Calculated properties

Compound; System; Theory; Remark; Result
F on O's site in a stack of orthorhombic Hf0.5Zr0.5O2 between TiN(111) electrodes with 5.6 more O per nm²; 3.8 Å from the electrode's outer plane at interface 1, in the orthorhombic Hf0.5Zr0.5O2, at a site bonded to 2 Hf + 1 Zr, 6.3×10¹³ per cm²; HSE06; "one site in one model; run without spin"; "change in the electrode's Bader electron count caused by the defect 0.41; nearest-neighbor distance of the F atom, to Hf 2.08 Å; QTAIM atomic charge of F -0.82 e"
Mg on Al's site in a stack of amorphous Al2O3 between Mo(110) electrodes with 6.2 more O per nm²; 2.5 Å from the electrode's outer plane at interface 1, at a site bonded to 5 O, 8.9×10¹³ per cm²; LAK; one site in one model; "change in the electrode's Bader electron count caused by the defect -0.41; QTAIM atomic charge of Mg 1.74 e"